According to r2SCAN, Ba2Mg2ScBi4 (C2/m) has an average volume per atom of 33.1 Å^3/atom.